Computed values

PBEsol gives F substituting for B in MoAlB4 (Immm) (1 in 16) an electronic density of states near the Fermi level (within about 0.4 eV) of 0.255 states/eV per atom. HSE06 predicts that the (100) face of tetragonal IrPd₂Zn₅ (I4/mmm) (3.9 Å thick layer) (remark: doubtful) has an electronic density of states near the Fermi level (within about 0.2 eV) of 0.335 states/eV per atom. r²SCAN predicts that the (100) face of tetragonal AuGa₂Pd₂ (P4/mbm) (10.7 Å thick layer) has an average distance from each atom to its closest neighbor of 2.545 Å, a geometric slab thickness excluding atomic radii of 8.805 Å and a smallest interatomic separation of 2.520 Å. PET-OMat-S (machine-learned potential) predicts that monoclinic CoNi₆RhRu₈ (Cm) has a GH of 107.6 GPa, an isotropic Young's modulus in the Voigt–Reuss–Hill (VRH) scheme of 281.0 GPa, a highest zone-center phonon frequency of the computed cell of 272.1 cm^-1, a ΔH_mix relative to Ru₄RhNi₃ (Imm2) and Ru₄CoNi₃ (Imm2) of 0.384 meV/atom, a Poisson's ratio from the Hill-averaged bulk and shear moduli of 0.306 and a longitudinal wave speed cL in a polycrystal of 5.951 km s⁻¹. PBEsol gives Au(Ni) in monoclinic Al₆CuNi₂Pt₃ (P2/m) (1 out of 4) an electronic density of states near the Fermi level (within about 0.4 eV) of 0.304 states/eV per atom. MEAM (force field) predicts that Pt5Al (P-62m) (remark: without LO-TO splitting) has a maximum zone-center phonon frequency (no LO-TO splitting) of 309 cm^-1. MS0 predicts that the (110) face of tetragonal BaSrTe₂ (P4/mmm) (10.2 Å thick layer) has a calculated E_gap of 2.3 eV. optB88-vdW predicts that neutral V(Sn) in orthorhombic cadmium stannate (28-atom simulation cell) has a total magnetic moment per cell of 4 μB and a largest local magnetic moment (spin contribution) of 0.738 μB. r²SCAN gives the (100) surface of La5AuSn2 (Pbam) (12.1 Å film) a work function Φ of 2.4 eV. HSE03 gives tetragonal CaGa₃Zn (I4̄m2) an electronic density of states near the Fermi level (within about 0.4 eV) of 0.191 states/eV per atom. HSE06 predicts that O(F) (site 2 of 6) in a sheet of Bi₂F₁₂Zn (2.78% O doping) has an ionization potential of 11.4 eV. v2-sregTM gives HfS2Cl2 (C2/m) (remark: doubtful) a directionally averaged hole effective mass (harmonic mean) of 2.272 m_0. HSE06 gives neutral Mn(V) in tetragonal Mn₄Ti₃V (P4/mmm) (32-atom simulation cell) (remark: doubtful: the average over energy may be far from the value at the Fermi level itself, and can even change the other way) an electronic density of states near the Fermi level (within about 0.4 eV) of 0.709 states/eV per atom. PBEsol gives the (110) face of orthorhombic Au₃In₃Sn₂ (Pmm2) (7.1 Å thick layer) a work function Φ of 4.3 eV. r²SCAN gives Sn substituting for Hf (site 3 of 5) in Hf4InN (P2/m) (12.5% Sn) (remark: doubtful: the average over energy may be far from the value at the Fermi level itself, and can even change the other way) an electronic density of states near the Fermi level (within about 0.4 eV) of 0.490 states/eV per atom. HSE06 predicts that the (001) surface of Ag5Se4 (I4/m) (8.6 Å film) (remark: doubtful) has an electronic density of states near the Fermi level (within about 0.2 eV) of 0.256 states/eV per atom. r²SCAN gives hexagonal Al₄Zr₅ (P6₃/mcm) an electronic density of states near the Fermi level (within about 0.4 eV) of 0.790 states/eV per atom. GW (G0W0@r2SCAN) predicts that monoclinic BeBr₃Tl (C2/m) has a calculated E_gap of 5.6 eV. HISS+SOC gives the (010) face of monoclinic Pb₃Se₄Sn (C2/m) (6.4 Å thick layer) a calculated E_gap of 0.0 eV. TASK gives the (110) face of monoclinic CaCuLaTe₃ (P2₁/m) (7.7 Å thick layer) a calculated minimum vertical band gap of 2.013 eV. MS1 predicts that Ga(Al) in cubic AlBa₂O₆W (Fm3̄m) (1 out of 4) (remark: doubtful: it includes the strain energy of another functional's geometry) has a substitution energy E_sub of 3.1 eV. PBEsol predicts that Ca2MnSbO6 (C2/m) (remark: not the ground state) has a largest local magnetic moment (spin contribution) of 3.270 μB. r²SCAN gives the (101) face of rutile iridium oxide (12.9 Å thick layer) an electronic density of states near the Fermi level (within about 0.2 eV) of 0.510 states/eV per atom. r2SCAN+SOC predicts that the (112̄0) face of rhombohedral Mo₄NbTa₂Ti (R3̄m) (9.0 Å thick layer) (remark: doubtful: it includes the strain energy of another functional's geometry) has a surface energy γ of 2.7 J m⁻².